DFT results

compound, case, theory, remark, result
a-InZnO (In:Zn = 5:1), "In atom (with a share of the trapped electrons; neighbours O at 2.10, 2.17 and 2.21 Å; nearest metal In at 2.82 Å; 3.06 Å from the defect) at interstitial H (charge -1; as a hydroxyl; nearest metals In at 2.6 Å, In at 2.8 Å, In at 2.8 Å, In at 2.8 Å and In at 2.8 Å)", LAK on r²SCAN geometries, "such values missed their lab check, which had only other elements; a learned potential made the glass; it may ionize in a larger cell; metals trap two of the electrons, and in HSE06 such forms are almost never as stable as charge +1; includes a lasting rearrangement of the glass; the sign means little, as η is near 1", nuclear quadrupole interaction constant C_Q(¹¹⁵In) -390 MHz; ηQ 0.99
a-InGaO (In:Ga = 2:1), "In atom (bonded to 5 O; to 6 O without the defect; 2.24 Å from the defect) at an O vacancy (charge +2; the missing O was bonded to 2 In and 1 Ga; nearest metals In at 2.2 Å, In at 2.2 Å, Ga at 2.9 Å, In at 3.1 Å and Ga at 3.2 Å)", LAK on r²SCAN geometries, "such values missed their lab check, which had only other elements; a learned potential made the glass", nuclear quadrupole interaction constant C_Q(¹¹⁵In) -192 MHz
a-InGaO (In:Ga = 1:2), "In atom (bonded to 5 O at 2.05 to 2.17 Å), quenched, defect-free, sample ID 6", LAK on r²SCAN geometries, "such values missed their lab check, which had only other elements; a learned potential made the glass", nuclear quadrupole interaction constant C_Q(¹¹⁵In) -273 MHz
amorphous 5:1:3 indium-gallium-zinc oxide, "In atom (bonded to 5 O; 3.53 Å from the defect) at an O vacancy (charge +2; the missing O was bonded to 3 In and 1 Zn; nearest metals Zn at 2.2 Å, In at 2.4 Å, In at 2.5 Å, In at 2.6 Å and In at 3.0 Å)", DFT-r2SCAN, "such values missed their lab check, which had only other elements; a learned potential made the glass", nuclear quadrupole interaction constant C_Q(¹¹⁵In) 156 MHz; ηQ 0.04
amorphous 3:1:1 indium-gallium-zinc oxide, "In atom (bonded to 5 O; 2.79 Å from the defect) at interstitial H (charge -1; as a hydroxyl; nearest metals In at 2.7 Å, In at 2.7 Å, In at 2.7 Å, In at 2.8 Å and Ga at 3.1 Å)", DFT-r2SCAN, "such values missed their lab check, which had only other elements; a learned potential made the glass; metals trap two of the electrons, and in HSE06 such forms are almost never as stable as charge +1; includes a lasting rearrangement of the glass; the sign means little, as η is near 1", nuclear quadrupole interaction constant C_Q(¹¹⁵In) -115 MHz; ηQ 0.97
amorphous 2:3:1 indium-gallium-zinc oxide, "In atom (bonded to 6 O at 2.10 to 2.47 Å), quenched, defect-free, sample ID 8", r²SCAN with semicore states, "such values missed their lab check, which had only other elements; a learned potential made the glass", nuclear quadrupole interaction constant C_Q(¹¹⁵In) 258 MHz
amorphous 3:2:1 indium-gallium-zinc oxide, "In atom (bonded to 5 O; to 6 O without the defect; 2.37 Å from the defect) at an O vacancy (charge +2; the missing O was bonded to 3 In and 1 Ga; nearest metals In at 2.3 Å, In at 2.4 Å, Ga at 2.4 Å, In at 2.5 Å and Ga at 3.7 Å)", LAK on r²SCAN geometries, "such values missed their lab check, which had only other elements; a learned potential made the glass", nuclear quadrupole interaction constant C_Q(¹¹⁵In) -354 MHz
amorphous 2:1:1 indium-gallium-zinc oxide, "In atom (with a share of the trapped electrons; neighbours O at 2.10, 2.10, 2.21, 2.32 and 2.33 Å; nearest metal In at 2.89 Å; 2.29 Å from the defect) at an O vacancy (charge 0; the missing O was bonded to 3 In and 1 Zn; nearest metals In at 1.8 Å, Zn at 2.1 Å, In at 2.3 Å, In at 2.3 Å and Ga at 3.3 Å)", LAK on r²SCAN geometries, "such values missed their lab check, which had only other elements; a learned potential made the glass", nuclear quadrupole interaction constant C_Q(¹¹⁵In) 199 MHz; ηQ 0.80
amorphous 5:1:6 indium-gallium-zinc oxide, "In atom (bonded to 6 O; 2.75 Å from the defect) at interstitial H (charge +1; as a hydroxyl; nearest metals Zn at 2.4 Å, Ga at 2.6 Å, Zn at 2.6 Å, Zn at 2.7 Å and In at 2.8 Å)", DFT-r2SCAN, "such values missed their lab check, which had only other elements; a learned potential made the glass", nuclear quadrupole interaction constant C_Q(¹¹⁵In) 188 MHz; ηQ 0.50
amorphous In-Zn oxide (In:Zn = 2:1), "In atom (bonded to 6 O; 3.71 Å from the defect) at interstitial H (charge +1; as a hydroxyl; nearest metals Zn at 2.4 Å, In at 2.8 Å, In at 2.8 Å, In at 2.9 Å and In at 3.2 Å)", LAK on r²SCAN geometries, "such values missed their lab check, which had only other elements; a learned potential made the glass", nuclear quadrupole interaction constant C_Q(¹¹⁵In) 200 MHz
amorphous 3:1:2 indium-gallium-zinc oxide, "In atom (bonded to 6 O; 2.64 Å from the defect) at interstitial H (charge +1; as a hydroxyl; nearest metals In at 2.5 Å, Ga at 2.5 Å, In at 2.6 Å, In at 2.7 Å and Zn at 2.8 Å)", HSE06 on r²SCAN geometries, "such values missed their lab check, which had only other elements; a learned potential made the glass", nuclear quadrupole interaction constant C_Q(¹¹⁵In) -313 MHz
amorphous-phase In2O3, "In atom (bonded to 5 O; 3.06 Å from the defect) at an O vacancy with one H 2.6 Å away (charge -1; as H on metal; the missing O was bonded to 4 In; the metals nearest to the vacant site are In at 1.8 Å, In at 2.1 Å, In at 2.3 Å, In at 3.0 Å and In at 3.9 Å)", HSE06 on r²SCAN geometries, "such values missed their lab check, which had only other elements; a learned potential made the glass; it may ionize in a larger cell; metals trap two of the electrons, and in HSE06 such forms are almost never as stable as charge +1; the sign means little, as η is near 1", nuclear quadrupole interaction constant C_Q(¹¹⁵In) -179 MHz